Calculated properties

Na<sub>2</sub>BaSn (Pmmn) by DFT-r2SCAN => magnetic moment per atom 0.0 Bohr magnetons per atom